{"compound": "strontium hafnium niobium oxide (Sr₂HfNbO₆)", "space_group": "P4/mmm", "method": "PBEsol", "formation enthalpy [eV/atom]": -3.17}
{"compound": "Mg2V2CrO8", "space_group": "Cmce", "method": "PBE+U", "formation enthalpy [eV/atom]": -2.59}
{"compound": "WSSe", "system": "2D form", "method": "PBE", "formation enthalpy [eV/atom]": -0.68}
{"compound": "ordered Sn₀.₅Ge₀.₅", "space_group": "P6₃/mmc", "method": "r2SCAN+D3(BJ)", "remark": "doubtful: it includes the strain energy of another functional's geometry", "formation enthalpy [eV/atom]": 0.27}
{"compound": "hafnium zirconium rhenium silicide (HfZrRe₂Si₂)", "space_group": "P-62m", "method": "SevenNet-0 (machine-learned potential)", "formation enthalpy [eV/atom]": -0.77}
{"compound": "PbAl2HfO6", "space_group": "Imm2", "method": "revPBE", "remark": "doubtful: it includes the strain energy of another functional's geometry", "formation enthalpy [eV/atom]": -2.47}
{"compound": "potassium yttrium titanium oxide (KYTi₂O₆)", "space_group": "I-42m", "method": "AM05", "remark": "doubtful: it includes the strain energy of another functional's geometry", "formation enthalpy [eV/atom]": -3.09}
{"compound": "WMoS₂Se₂", "space_group": "P3m1", "method": "PBE", "remark": "doubtful: it includes the strain energy of another functional's geometry", "formation enthalpy [eV/atom]": -0.73}
{"compound": "ThCr2Si2-type LaCo₂P₂", "method": "PBE", "remark": "doubtful: it includes the strain energy of another functional's geometry", "formation enthalpy [eV/atom]": -0.94}
{"compound": "ZnSnN2", "space_group": "P-6m2", "method": "rev-vdW-DF2", "formation enthalpy [eV/atom]": 0.61}
{"compound": "ScZn₂Se₃F", "space_group": "P-6m2", "method": "PET-MAD-S 1.6 (machine-learned potential)", "formation enthalpy [eV/atom]": -1.51}
{"compound": "LuSi₂TaO₈", "space_group": "I-4m2", "method": "PBE", "remark": "doubtful: it includes the strain energy of another functional's geometry", "formation enthalpy [eV/atom]": -2.86}